{"compound": "Cd2SnZn2Te5", "space_group": "#44", "method": "r²SCAN+SOC", "E_f [eV atom⁻¹]": -0.40}
{"compound": "Cs2AlGaF8", "space_group": "I4/mmm", "method": "DFT-PBEsol", "E_f [eV atom⁻¹]": -3.07}
{"compound": "CuAg2SbTe4", "space_group": "#65", "method": "DFT-PBEsol", "E_f [eV atom⁻¹]": -0.02}
{"compound": "YHfZr2N", "space_group": "#123", "method": "hybrid DFT (HSE06)", "remark": "doubtful: it includes the strain energy of another functional's geometry", "E_f [eV atom⁻¹]": -0.57}